Simulation summary

1. lanthanum-doped Ga0.75Sc0.25N, hexagonal BN-like polymorph with planarity enforced, 8.33% cation-site doping, stress-free, one quasi-random Ga32Sc12La4N48 cell: r²SCAN+rVV10 volume per cation site 24.73 Å³, c/a ratio 1.342